DFT results

DFT-LDA gives KVBr₄Cl₂ [I-4m2, tetragonal] a mean atomic volume of 27.2 Å³/atom. PBEsol+DMFT predicts that copper chromium diselenide (CuCrSe₂) [R3m, rhombohedral] (at 15 GPa) has a largest lasting magnetic moment of any d shell in the paramagnetic regime of 3.039 Bohr magnetons and an instantaneous d-shell moment (maximum over sites) of 3.297 Bohr magnetons. r2SCAN meta-GGA predicts that Bi₃O₄I [P4/mmm, tetragonal] has an electron effective mass of 0.24 m_0. DFT-LDA predicts that HfAuGa [F-43m, cubic] has a calculated band gap of 0.60 eV. DFT (PBEsol) gives AlInPBi [Pmm2] a mean atomic volume of 28.2 Å³/atom. HSEsol predicts that HfCu₂ [P6/mmm, hexagonal] (remark: without LO-TO splitting) has a highest phonon wavenumber at q = 0 (without LO–TO splitting) of 235 1/cm. MACE-MPA-0 (machine-learned potential) predicts that dibarium germanate (Ba₂GeO₄) [I4/mmm, tetragonal] has a mean atomic volume of 15.4 Å³/atom. r²SCAN-L gives barium diazenide (BaN₂) [C2/c, monoclinic] (on the lattice of RaN2) a density of states within about 0.2 eV of the Fermi energy of 0.558 states/eV per atom.